DFT results

Q: What does TASK give for an interstitial O atom close to the interface between SiO2 and 4H-SiC(11-20) (within amorphous SiO2, 0.0 Å off interface 1, attached to 3 Si in charge state q = +2, to 2 Si in charge state q = -2) (remark: one site in one model; includes a wider rearrangement of the stack; the defect moves or rebonds away from this site; its depth differs with its charge; the same calculation in HSE06 missed its lab check)?
A: The +2/0 CTL referenced to the 4H-SiC VBM is 1.08 eV.